Formula  Space group  Theory  Result
trigonal Na₂CdSe₂  P3m1  r²SCAN+rVV10  minimum optical phonon frequency at q = 0 70 1/cm; maximum phonon frequency ω_max 265 1/cm
rhombohedral LiBiS₂  R-3m  r2SCAN meta-GGA  crystal density 5.40 g/cm³; E_hull (compound itself excluded from the hull) -5 meV/atom; atomisation energy per atom 3.29 eV atom⁻¹
hexagonal BaTiSe₃  P6₃/mmc  r2SCAN meta-GGA  formation energy per atom -1.75 eV atom⁻¹
cubic Li₂Pt₃B  P4₃32  r2SCAN meta-GGA  width of the energy window where the principal components of Re ε differ in sign 0.00 eV; chroma C* 4; L* 81; red–green coordinate a* -2; b* 3; smallest principal plasma frequency ħω_p 3.10 eV
rhombohedral RbSiF₅  R32  r2SCAN meta-GGA  electronic part of the relative permittivity (εel) 1.83; minimum optical phonon frequency at q = 0 68 1/cm; highest Γ-point phonon frequency including LO–TO splitting 934 1/cm
orthorhombic SrSn  Cmcm  r²SCAN+rVV10  spin polarization of the current (negative for minority spin) 0.0 %; root mean square Fermi velocity 4.93 10⁵ m/s; smallest principal plasma frequency 1.77 eV; resistivity × mean free path (ρλ) 38.9 10⁻¹⁶ Ω m²; resistivity times electron mean free path along the axis where the product is smallest 26.8 10⁻¹⁶ Ω m²; ρλ figure of merit along the least favorable axis 71.3 10⁻¹⁶ Ω m²
orthorhombic Na₄TiSe₄  Pnma  r²SCAN+rVV10 with independent particles and HSE06's gap, at long wavelengths  long-wavelength birefringence in the independent-particle approximation 0.036; long-wavelength refractive index (IPA) 2.19
tetragonal AlPS₄  P-42c  r2SCAN meta-GGA  highest hole effective mass in any crystal direction 1.81 mₑ; splitting between the top two valence bands at the VBM 0.84 eV; minimum energy separation to the next conduction band for states near the CBM 0.55 eV; minimum splitting between the top two valence bands near the VBM 0.61 eV; limited DOS mass of electrons calculated with r2SCAN 1.12 mₑ
hexagonal NaSrP  P-62m  DD-RSH-CAM with spin-orbit coupling  computed difference between the lowest direct and fundamental band gaps (E_dir − Eg) in DD-RSH-CAM 0.00 eV
trigonal Tl₂CdBr₈  P-3  r2SCAN meta-GGA  me* 0.32 mₑ
elpasolite K₂NaInF₆  -  r²SCAN+rVV10  mean atomic volume 15.3 Å3/atom
rhombohedral HgCdO₂  R-3m  r²SCAN+rVV10  net spin moment 0.00 μB per atom